Within r2SCAN, As substituting for Si at the Σ5 (001) twist grain boundary in diamond-cubic Si (substituting for Si 1.1 Å from the boundary plane, charge 0, one solute atom per 1.48 nm²) (remark: not checked against measurements; a carrier is delocalized, so it depends on the cell's size) is found to have a segregation energy from a substitutional site in bulk Si (negative if bound) of -0.27 eV.